compound & symmetry & case & functional & remark & energy of formation [eV/atom] & experiment \\
\hline
tetragonal hafnium dioxide (HfO$_2$) & No. 87 & - & DFT-r2SCAN & doubtful: it includes the strain energy of another functional's geometry & -3.6 & HfO2 (phase not stated): formation enthalpy = -266 kcal/mol, or -3.84 eV/atom (298 K) \\
hexagonal MoReSe$_4$ & No. 187 & - & rev-vdW-DF2 & - & -0.4 & - \\
cubic Hf$_3$ScN$_4$ & No. 221 & - & DFT (LDA) & doubtful: it includes the strain energy of another functional's geometry & -2.5 & - \\
trigonal TaZr$_2$SnSe$_3$S$_5$ & No. 156 & - & PBE+D3(BJ) & - & -1.0 & - \\
Cd6S3Se2Te & P3m1 & - & RPBE & doubtful: it includes the strain energy of another functional's geometry & -0.6 & - \\
tetragonal perovskite LiLaTi$_2$O$_6$ & - & - & DFT-PBEsol & - & -3.1 & - \\
LaAlGe & P-6m2 & - & DFT-PBE & - & -0.7 & - \\
rhombohedral AuInCl$_4$ & No. 166 & - & DFT (LDA) & doubtful: it includes the strain energy of another functional's geometry & -0.7 & - \\
MoVP2I2 & P-6m2 & - & r2SCAN+rVV10 & - & -0.1 & - \\
trigonal TiTaNbC$_3$ & No. 164 & ordering with P$\bar{3}$m1 symmetry, 0% of pairs unlike & DFT-PBE & doubtful: it includes the strain energy of another functional's geometry & -0.8 & - \\
KYMo2O6 & P4/mmm & - & DFT-PBEsol & - & -2.3 & - \\
tetragonal lead metastannate (PbSnO$_3$) & No. 99 & - & DFT (LDA) & doubtful: it includes the strain energy of another functional's geometry & -1.7 & - \\